Within r²SCAN+rVV10, SiH₂Cl₂ on free-standing single-layer h-BN (molecular adsorbate, areal density 0.74 nm⁻²) is found to have an adsorption-induced deformation energy of the surface of 0.00 eV, an E(adsorbate in adsorbed geometry) − E(relaxed free adsorbate) of 0.00 eV, an interaction term of the adsorption energy, with adsorbate and surface in their deformed geometries of -0.31 eV, a ΔEc,nl on adsorption (nonlocal dispersion term) of -0.20 eV, a ΔE_ZPE on adsorption of 0.01 eV and a maximum harmonic frequency of the adsorbate of 2277 cm⁻¹. Within rev-vdW-DF2, gaseous C11H23ClGeN2 (SMILES CC(C)[N]1C(C(C)(C)C)=[N+](C(C)C)[Ge-]1[Cl]) (from the crystal with space group C2/c, 4 formula units per primitive cell, an ordered model of a disordered crystal) is found to have a permanent dipole moment of 5.33 D, a Ge-Cl bond length (avg.) of 2.282 Å and a Ge-N bond length (avg.) of 2.033 Å. gaseous SnClI (name: chloroiodotin) was studied in ωB97X-D3(BJ), where its vibrational wavenumber in the harmonic approximation (mode 1 out of 3, lowest first) equals 99 cm⁻¹, its vibrational wavenumber in the harmonic approximation (mode 2 out of 3, lowest first) equals 219 cm⁻¹ and its vibrational wavenumber in the harmonic approximation (mode 3 out of 3, lowest first) equals 362 cm⁻¹. Within rev-vdW-DF2, S_ad on free-standing ML 2H-WSe₂ (remark: the same atoms are lower as another defect; such values missed their lab check) is found to have an E(0/-) - E_VBM of 1.84 eV, an E_CBM - E(0/-) of -0.24 eV and a Fermi-level position of the 0/-1 charge-state transition, with the vacuum level as zero of -3.47 eV. Within PBE0-D3(BJ) on r²SCAN+rVV10 geometries, the reaction Si-O + HF → Si-F + H-O of one molecule with one Si-O bond in amorphous carbon-doped silicon oxide (SiCOH) with a methyl/Si molar ratio of unity (represented by Si₂₂C₂₂O₃₃H₆₆) (one typical bond, r = 1.62 Å, θ(Si–O–Si) = 150°, nearest neighbors of attacked Si: 3 O and 1 C, of leaving O: 2 Si) (remark: the same calculation in r2SCAN+rVV10 missed its lab check on reaction energies; the glass is a bond-switching model) is found to have a reaction energy relative to the gas-phase molecule and the pristine glass (negative = exothermic) of -0.43 eV. [VOCl₂(OH)(H₂O)]⁻(aq) (distorted trigonal bipyramidal, doublet) was studied in ωB97M-V/SMD//B3LYP-D4 with no outer waters, where its integrated spin density on V equals 1.11. the aqueous cleavage of the Si-O bond of SiF3-OSi(OH)3 (a cluster model of SiO2) by water (helped by H3PO4) (3 further explicit waters, etchant at 1 mol/L, associative path) was studied in PBE0-D3(BJ)/SMD//B3LYP-D4 (remark: this method missed its lab check; in ωB97M-V/SMD it lies below a neighboring minimum, so is no barrier from that side), where its Gibbs free energy of TS3 (2 H transfers) relative to the separated reactants at 25 °C equals 23.0 kJ/mol. Within DD-PBE0 on HSE06 geometries, interstitial Ca in diamond cubic Si (Fd-3m) (charge +1, spin 1/2, about C3v symmetry, nucleus: Si with 4 Si at 2.35 to 2.36 Å, 8.07 Å from the atom with the most spin, mean of 6 alike) (remark: probably depends on the cell's size) is found to have a spin-up minus spin-down electron count in the atom's Voronoi cell of 0.004 electrons.